Computed values

gallium zinc oxide (amorphous, 1 Ga per 1 Zn), O atom (bonded to 2 Ga and 2 Zn; 3.00 Å from the defect) at an O vacancy holding one H (charge +1; as H on metal; the missing O was bonded to 1 Ga and 2 Zn; nearest metals Zn at 2.0 Å, Ga at 2.1 Å, Zn at 2.3 Å, Ga at 2.9 Å and Ga at 3.2 Å) | LAK on r2SCAN geometries (remark: such values missed their lab check; a learned potential made the glass) | quadrupole coupling C_Q of ¹⁷O -3.62 MHz
indium gallium oxide (amorphous, 3 In per 1 Ga), O atom (neighbours Ga at 1.91 Å (which has 4 O), Ga at 2.03 Å (5 O), In at 2.31 Å (6 O), In at 2.34 Å (5 O); 2.53 Å from the defect) at an O vacancy holding one H (charge +1; as H on metal; the missing O was bonded to 3 In and 1 Ga; nearest metals In at 2.0 Å, In at 2.1 Å, Ga at 2.1 Å, In at 2.7 Å and Ga at 3.7 Å) | LAK on r2SCAN geometries (remark: such values missed their lab check; a learned potential made the glass) | quadrupole coupling C_Q of ¹⁷O 2.34 MHz | field-gradient asymmetry η 0.65
amorphous In2O3, O atom (bonded to 4 In; 1.74 Å from the defect) at interstitial H (charge +1; as a hydroxyl; nearest metals In at 2.6 Å, In at 2.6 Å, In at 2.6 Å, In at 2.7 Å and In at 2.8 Å) | HSE06 on r2SCAN geometries (remark: such values missed their lab check; a learned potential made the glass) | quadrupole coupling C_Q of ¹⁷O 2.66 MHz
amorphous In-Ga oxide (In:Ga = 1:2), O atom (bonded to 3 Ga; 3.14 Å from the defect) at interstitial H (charge +1; as a hydroxyl; nearest metals Ga at 2.2 Å, Ga at 2.4 Å, Ga at 2.5 Å, In at 2.9 Å and Ga at 3.3 Å) | LAK on r2SCAN geometries (remark: such values missed their lab check; a learned potential made the glass) | quadrupole coupling C_Q of ¹⁷O 5.69 MHz
amorphous indium gallium zinc oxide with an atomic ratio of In:Ga:Zn = 2:1:3, O atom (bonded to 2 In and 1 Ga; 3.76 Å from the defect) at interstitial H (charge +1; as a hydroxyl; nearest metals Ga at 2.4 Å, Zn at 2.6 Å, Zn at 2.7 Å, In at 2.7 Å and Ga at 3.0 Å) | HSE06 on r2SCAN geometries (remark: such values missed their lab check; a learned potential made the glass; the sign means little, as η is near 1) | quadrupole coupling C_Q of ¹⁷O 3.66 MHz
indium gallium oxide (amorphous, 1 In per 1 Ga), O atom (bonded to 4 In; 3.70 Å from the defect) at an O vacancy (charge +2; the missing O was bonded to 3 In and 1 Ga; nearest metals In at 2.4 Å, In at 2.4 Å, Ga at 2.5 Å, In at 2.6 Å and Ga at 3.1 Å) | HSE06 on r2SCAN geometries (remark: such values missed their lab check; a learned potential made the glass; includes a lasting rearrangement of the glass) | quadrupole coupling C_Q of ¹⁷O -1.04 MHz
amorphous In-Ga-Zn oxide (In:Ga:Zn = 1:2:1), O atom (bonded to 1 In and 2 Ga; 3.59 Å from the defect) at an O vacancy (charge 0; the missing O was bonded to 1 In, 1 Ga and 1 Zn; nearest metals Ga at 1.7 Å, Zn at 1.7 Å, In at 2.9 Å, Ga at 3.1 Å and Ga at 3.2 Å) | LAK on r2SCAN geometries (remark: such values missed their lab check; a learned potential made the glass; includes a lasting rearrangement of the glass) | quadrupole coupling C_Q of ¹⁷O 4.25 MHz
amorphous indium gallium zinc oxide with an atomic ratio of In:Ga:Zn = 5:1:6, O atom (bonded to 2 In and 2 Zn; 3.28 Å from the defect) at an O vacancy (charge 0; the missing O was bonded to 2 In and 2 Zn; nearest metals In at 1.6 Å, In at 1.9 Å, Zn at 2.3 Å, Zn at 2.7 Å and Zn at 2.9 Å) | r2SCAN (remark: such values missed their lab check; a learned potential made the glass; the sign means little, as η is near 1) | quadrupole coupling C_Q of ¹⁷O -2.25 MHz | field-gradient asymmetry η 0.91
amorphous In-Ga oxide (In:Ga = 1:5), O atom (bonded to 3 Ga; 3.46 Å from the defect) at an O vacancy (charge +2; the missing O was bonded to 3 Ga; nearest metals Ga at 1.7 Å, Ga at 2.1 Å, Ga at 2.2 Å, Ga at 2.5 Å and Ga at 3.3 Å) | LAK on r2SCAN geometries (remark: such values missed their lab check; a learned potential made the glass) | quadrupole coupling C_Q of ¹⁷O 5.89 MHz
amorphous indium gallium zinc oxide with an atomic ratio of In:Ga:Zn = 10:1:1, O atom (bonded to 3 In and 1 Zn; 3.07 Å from the defect) at an O vacancy holding one H (charge +1; as H on metal; the missing O was bonded to 1 In, 1 Ga and 1 Zn; nearest metals Ga at 1.8 Å, Zn at 2.0 Å, In at 2.2 Å, In at 3.3 Å and In at 3.7 Å) | HSE06 on r2SCAN geometries (remark: such values missed their lab check; a learned potential made the glass; the structure isn't a minimum in HSE06; the sign means little, as η is near 1) | quadrupole coupling C_Q of ¹⁷O -1.54 MHz
amorphous In-Ga-Zn oxide (In:Ga:Zn = 2:1:2), O atom (bonded to 3 In and 1 Ga; 3.10 Å from the defect) at an O vacancy holding one H (charge +1; as H on metal; the missing O was bonded to 2 In and 1 Ga; nearest metals In at 2.0 Å, Ga at 2.0 Å, In at 2.1 Å, Ga at 3.2 Å and Zn at 3.6 Å) | LAK on r2SCAN geometries (remark: such values missed their lab check; a learned potential made the glass; includes a lasting rearrangement of the glass) | quadrupole coupling C_Q of ¹⁷O 2.60 MHz
amorphous indium gallium zinc oxide with an atomic ratio of In:Ga:Zn = 4:1:1, O atom (bonded to 3 In and 1 Zn; 3.73 Å from the defect) at interstitial H (charge +1; as a hydroxyl; nearest metals Ga at 2.6 Å, In at 2.6 Å, In at 2.8 Å, In at 3.0 Å and In at 3.3 Å) | HSE06 on r2SCAN geometries (remark: such values missed their lab check; a learned potential made the glass; the structure isn't a minimum in HSE06; includes a lasting rearrangement of the glass) | quadrupole coupling C_Q of ¹⁷O -2.74 MHz
amorphous indium gallium zinc oxide with an atomic ratio of In:Ga:Zn = 3:1:1, O atom (bonded to 2 In and 2 Zn; 2.51 Å from the defect) at an O vacancy with one H 2.9 Å away (charge -1; as H on metal; the missing O was bonded to 2 In, 1 Ga and 1 Zn; the metals nearest to the vacant site are In at 1.4 Å, Ga at 1.7 Å, In at 2.5 Å, Zn at 2.5 Å and In at 3.6 Å) | LAK on r2SCAN geometries (remark: such values missed their lab check; a learned potential made the glass; metals trap two of the electrons, and in HSE06 such forms are almost never as stable as charge +1) | quadrupole coupling C_Q of ¹⁷O 1.94 MHz
amorphous In-Ga-Zn oxide (In:Ga:Zn = 3:2:1), O atom (bonded to 1 In, 1 Ga and 1 Zn; 3.38 Å from the defect) at an O vacancy (charge +2; the missing O was bonded to 1 In, 1 Ga and 1 Zn; nearest metals Ga at 2.1 Å, Zn at 2.1 Å, In at 2.2 Å, Ga at 3.1 Å and Ga at 3.3 Å) | r2SCAN (remark: such values missed their lab check; a learned potential made the glass) | quadrupole coupling C_Q of ¹⁷O 4.92 MHz | field-gradient asymmetry η 0.63
indium gallium oxide (amorphous, 2 In per 1 Ga), O atom (bonded to 3 In and 1 Ga at 2.06 to 2.34 Å), non-defective cell, melt-quench realization 5 | r2SCAN with semicore states (remark: such values missed their lab check; a learned potential made the glass) | quadrupole coupling C_Q of ¹⁷O 1.61 MHz
indium zinc oxide (amorphous, 1 In per 2 Zn), O atom (bonded to 1 In and 3 Zn; 2.62 Å from the defect) at an O vacancy (charge 0; the missing O was bonded to 1 In and 3 Zn; nearest metals Zn at 1.5 Å, Zn at 1.7 Å, Zn at 1.8 Å, In at 2.8 Å and In at 2.9 Å) | LAK on r2SCAN geometries (remark: such values missed their lab check; a learned potential made the glass) | quadrupole coupling C_Q of ¹⁷O 2.97 MHz
amorphous indium gallium zinc oxide with an atomic ratio of In:Ga:Zn = 2:1:1, O atom (bonded to 2 In, 1 Ga and 1 Zn; to 2 In and 1 Ga without the defect; 2.52 Å from the defect) at an O vacancy with one H 2.1 Å away (charge -1; as H on metal; the missing O was bonded to 2 Ga and 1 Zn; the metals nearest to the vacant site are Ga at 1.6 Å, Zn at 1.9 Å, Ga at 1.9 Å, Ga at 2.7 Å and Zn at 3.4 Å) | r2SCAN (remark: such values missed their lab check; a learned potential made the glass; it may ionize in a larger cell; metals trap two of the electrons, and in HSE06 such forms are almost never as stable as charge +1) | quadrupole coupling C_Q of ¹⁷O 2.76 MHz | field-gradient asymmetry η 0.88
amorphous indium gallium zinc oxide with an atomic ratio of In:Ga:Zn = 2:3:1, O atom (bonded to 1 In, 1 Ga and 1 Zn; 3.71 Å from the defect) at an O vacancy (charge +2; the missing O was bonded to 1 In and 2 Ga; nearest metals In at 1.9 Å, Ga at 2.5 Å, Ga at 2.6 Å, Ga at 3.0 Å and Ga at 3.3 Å) | LAK on r2SCAN geometries (remark: such values missed their lab check; a learned potential made the glass) | quadrupole coupling C_Q of ¹⁷O 3.91 MHz
gallium zinc oxide (amorphous, 5 Ga per 1 Zn), O atom (bonded to 3 Ga; 3.33 Å from the defect) at interstitial H (charge -1; as a hydroxyl; nearest metals Ga at 2.4 Å, Ga at 2.5 Å, Ga at 2.6 Å, Ga at 2.6 Å and Ga at 2.9 Å) | r2SCAN (remark: such values missed their lab check; a learned potential made the glass; metals trap two of the electrons; includes a lasting rearrangement of the glass) | quadrupole coupling C_Q of ¹⁷O 5.05 MHz | field-gradient asymmetry η 0.70
amorphous indium gallium zinc oxide with an atomic ratio of In:Ga:Zn = 1:3:6, O atom (bonded to 4 Zn; 3.57 Å from the defect) at an O vacancy (charge 0; the missing O was bonded to 1 Ga and 3 Zn; nearest metals Zn at 1.7 Å, Zn at 1.7 Å, Zn at 1.9 Å, Ga at 2.1 Å and Ga at 3.3 Å) | HSE06 on r2SCAN geometries (remark: such values missed their lab check; a learned potential made the glass) | quadrupole coupling C_Q of ¹⁷O -1.43 MHz
indium zinc oxide (amorphous, 2 In per 1 Zn), O atom (bonded to 2 In and 2 Zn at 2.07 to 2.32 Å), non-defective cell, melt-quench realization 4 | r2SCAN with semicore states (remark: such values missed their lab check; a learned potential made the glass) | quadrupole coupling C_Q of ¹⁷O -2.22 MHz
amorphous indium gallium zinc oxide with an atomic ratio of In:Ga:Zn = 1:4:1, O atom (bonded to 1 In and 2 Ga; 2.76 Å from the defect) at an O vacancy holding one H (charge +1; as H on metal; the missing O was bonded to 1 In, 2 Ga and 1 Zn; nearest metals Ga at 1.8 Å, In at 2.3 Å, Ga at 2.8 Å, Zn at 2.9 Å and Zn at 3.2 Å) | HSE06 on r2SCAN geometries (remark: such values missed their lab check; a learned potential made the glass) | quadrupole coupling C_Q of ¹⁷O -3.49 MHz
gallium zinc oxide (amorphous, 1 Ga per 5 Zn), O atom (bonded to 1 Ga and 2 Zn; 2.72 Å from the defect) at an O vacancy (charge 0; the missing O was bonded to 2 Ga and 1 Zn; nearest metals Ga at 1.6 Å, Ga at 1.8 Å, Zn at 2.5 Å, Zn at 3.0 Å and Zn at 3.4 Å) | r2SCAN (remark: such values missed their lab check; a learned potential made the glass) | quadrupole coupling C_Q of ¹⁷O 5.23 MHz | field-gradient asymmetry η 0.48
amorphous InGaZnO4, O atom (neighbours Ga at 1.87 Å (which has 4 O), Zn at 1.95 Å (4 O), Zn at 2.24 Å (5 O), In at 2.26 Å (6 O); 2.58 Å from the defect) at an O vacancy (charge +2; the missing O was bonded to 1 In, 1 Ga and 2 Zn; nearest metals Zn at 2.2 Å, Zn at 2.4 Å, Ga at 2.5 Å, In at 2.6 Å and Ga at 3.5 Å) | HSE06 on r2SCAN geometries (remark: such values missed their lab check; a learned potential made the glass) | quadrupole coupling C_Q of ¹⁷O -1.75 MHz | field-gradient asymmetry η 0.60